a Si vacancy with added 2 H near the interface of SiO2 on Si(001) (model 3) (3.4 Å into the Si from interface 1) was studied in HISS (remark: one site in one model; a nearby site is lower; a lower state of another sort isn't counted; includes a wider rearrangement of the stack; not checked against measurements), where its defect passivation energy with chemical potentials set by H2 molecules (Fermi energy at Si midgap, negative if exothermic) equals -1.56 eV.

Within r2SCAN + T-matrix and Boltzmann transport, interstitial F in zinc-blende GaP (F-43m) (charge -1, no free-carrier scattering) (remark: this method missed its lab check on dopants that give free carriers; the defect's scattering is probably a little low) is found to have a lattice thermal conductivity κ_L (300 K, 1e17 defects/cm³) of 103 W/m-K, a lattice thermal conductivity κ_L (300 K, 1e18 defects/cm³) of 100 W/m-K, a phononic thermal conductivity at room temperature with 1 × 10¹⁹ defects per cubic centimetre of 82.2 W/m-K, a lattice thermal conductivity at room temperature for a defect concentration of 1 × 10²⁰ cm⁻³ of 47.3 W/m-K and a lattice thermal conductivity (LTC) with 1 × 10^21 defects/cm^3 at room temperature of 21.4 W/m-K.

Within transition-state theory on r2SCAN+rVV10, MoO2Cl2 adsorbed on a full inhibitor layer of acetic acid (bound by AcOH → C2H3O2* + ½ H2; 7.6 per nm²) on clean (0001) surface of ruthenium (1.57 nm² surface unit cell, gas-phase pressure of 10 Pa) (remark: not checked against measurements; the adsorbed precursor is ionized, so this holds only at about one per cell; with estimated vibrations) is found to have a log10 of the equilibrium fractional coverage of the molecular (non-dissociated) precursor state at 400 °C, ignoring its reactions of -8.0.

Within DFT-r2SCAN, Cl substituting for Si at the metastable form of the coincidence interface of Si-terminated NiSi2(111) with O-terminated α-quartz SiO2(0001) (solute coverage 1 atom per 0.88 nm², 7:4 coincidence cell, 19.1° rotation, SiO2 strained 2.4% and 2.4%) (remark: not checked against measurements; an idealized interface, with no sites tried inside the SiO2; the partner has distorted; the clean interface may be only metastable; the conductor would break within itself first; the fracture surfaces are metastable; the bare oxygen-rich face may have a lower form) is found to have an E_seg^FS, substitutional solute from bulk NiSi2 to the NiSi2 fracture surface (negative = bound) of -5.21 eV.

The reaction [C2H6N]* + HfCl4 → Cl* + [C2H6N]HfCl3 at a full inhibitor layer of bis(dimethylamino)dimethylsilane (bound by SiMe2(NMe2)2 → SiC4H12N* + C2H6N*; 1.3 per nm²) on clean (110) surface of tungsten (1.48 nm² surface unit cell, gas-phase pressure of 10 Pa) was studied in transition-state theory on optB88-vdW//r2SCAN+rVV10 (remark: not checked against measurements; with estimated vibrations), where its lg(r_net / s⁻¹) per site, competing pathways excluded, T = 150 °C equals -3.2, its lg(r_net / s⁻¹) per site, competing pathways excluded, T = 250 °C equals -2.8 and its lg(r_net / s⁻¹) per site, competing pathways excluded, T = 350 °C equals -2.4.

Within DFT-r2SCAN, a Zn atom (bonded to 5 O; 2.34 Å from the defect) at interstitial H (charge -1; as a hydroxyl; nearest metals Zn at 2.3 Å, Ga at 2.5 Å, Zn at 2.8 Å, Ga at 2.9 Å and Ga at 3.2 Å) in InGaZnO4 in the amorphous phase (remark: not checked against measurements; a learned potential made the glass; it may ionize in a larger cell; metals trap two of the electrons, and in HSE06 such forms are almost never as stable as charge +1; includes a lasting rearrangement of the glass; without the cell's charged background, about 0.2 eV higher per unit of positive charge; with the core hole its sign may differ) is found to have an initial-state zinc 1s core-electron binding energy minus its mean value in the film without defects of -0.07 eV and a ΔE_B(Zn 1s, initial state) with respect to the same site in the defect-free cell of -0.19 eV.

Within r2SCAN ΔSCF on r2SCAN+rVV10 geometries, an N atom (bonded to 2 C and Hf, and to Ti of the surface; one of 2 alike) of intact adsorbed Hf(NMe2)4 on bare C54-TiSi2(001) (coverage 0.64 per nm²) (remark: not checked against measurements; the thin slab distorts; the surface is metastable, as it has a lower form) is found to have a N 1s CLS (reference: N bonded to 2 C and Hf in gaseous Hf(NMe2)4, adsorbate-free surface WF added) of -0.86 eV, an initial-state N 1s CLS (ref.: N bonded to 2 C and Hf in gas-phase TDMAHf, work function Φ of the adsorbate-free surface added) of 1.21 eV and a final-state (screening) part of the N 1s shift (relative to N bonded to 2 C and Hf in gaseous Hf(NMe2)4, after adding the adsorbate-free surface's work function) of -2.07 eV.

Within transition-state theory on rev-vdW-DF2//r2SCAN+rVV10, the reaction O-H* + Hf(MeCp)2Me2 → O-Hf(MeCp)Me2* + MeCpH (Hf(MeCp)2Me2 = dimethylbis(methylcyclopentadienyl)hafnium) on hydroxylated m-ZrO2(-111) slab carrying 4.5 bridging OH per nm² (1.33 nm² surface unit cell, gas-phase pressure of 10 Pa) (remark: this method missed its lab check on sticking probabilities; a lower path may exist; with estimated vibrations) is found to have a lg(r_net / s⁻¹) per site, competing pathways excluded, T = 150 °C of -5.8, a lg(r_net / s⁻¹) per site, competing pathways excluded, T = 250 °C of -5.1, a lg(r_net / s⁻¹) per site, competing pathways excluded, T = 350 °C of -4.7 and a lg(r_net / s⁻¹) per site, competing pathways excluded, T = 450 °C of -4.3.

Within DFT-r2SCAN, GaN (P63mc) with Zn on 6.25% of the Ga sites (2.7×10²¹ cm⁻³) (periodic array of neutral dopants, at the undoped r2SCAN lattice, no spin-orbit coupling) (remark: the same calculation in HSE06 missed its lab check) is found to have a calculated ΔE_g (undoped host, same hole density, jellium background) of 0.066 eV, an increase in the optical gap ΔE_g,opt (undoped host, equal hole density in jellium) of 0.554 eV, an optical effective mass m*_opt of the dopant-free host with as many holes and a uniform neutralizing background of 1.45 m_e and an unscreened intraband plasma energy ħω_p of the undoped host cell charged with an equal number of holes in jellium of 1.61 eV.

F on O's site in amorphous In-Ga oxide (In:Ga = 1:2) (at an O site originally bonded to Ga at 1.82 Å, In at 2.10 Å, In at 2.21 Å, Fermi level at the conduction band minimum, against ½F2 and ½O2) was studied in DFT-r2SCAN (remark: a learned potential made the glass; not checked against measurements; one site in one model), where its formation energy in charge state +1 equals -1.00 eV.

CoCp2 adsorbed on bare RuAl(110) (coverage 1.00 × 10¹⁴ cm⁻², molecular state) was studied in r2SCAN+rVV10 (remark: partly dissociated, with a bond stretched by over 18%; at best metastable, as a reacted form is lower in r2SCAN+rVV10), where its shortest Co-Ru bond length between adsorbate and surface equals 2.86 angstrom, its shortest Co-Al bond length between adsorbate and surface equals 2.60 angstrom, its shortest C-Ru bond length between adsorbate and surface equals 2.10 angstrom, its shortest H-Ru bond length between adsorbate and surface equals 1.81 angstrom, its largest Co-C bond length change upon adsorption equals 0.693 angstrom and its largest C-H bond length change upon adsorption equals 0.134 angstrom.

Within B2GP-PLYP-D3(BJ)//ωB97X-D3(BJ), the gas-phase ion-pair formation e⁻ + Hmmp → CH3OCH2C(CH3)2⁺ + OH⁻ + e⁻ (parent molecule: 1-methoxy-2-methyl-2-propanol) (remark: not checked against measurements) is found to have a 0 K thermochemical limit for the reaction of 8.92 eV.